Computed values

According to PBEsol on HSE06 geometries, a complex of Cr at an interstitial site and In on a lattice site in diamond cubic Si (charge +1, spin 2, about Cs symmetry, nucleus: Cr with 9 Si at 2.52 to 2.85 Å and 1 In at 2.61 Å, part of the defect and with the most spin) (remark: transition-metal guests' couplings missed their lab check; the orbital term is left out, and may be large) has an isotropic ⁵³Cr hyperfine coupling constant of 14.0 MHz and an anisotropic hyperfine constant b of ⁵³Cr (A∥ = a + 2b) of -2.15 MHz.